Simulation summary

At the vdW-DF level, Co₆Zn₃Sn₂Pb (Immm) shows a magnetic moment of 0.14 μB per atom.
According to MVS, BaSrCaFeO5 (Imm2) (remark: doubtful) has a magnetic moment of 0.44 μB per atom.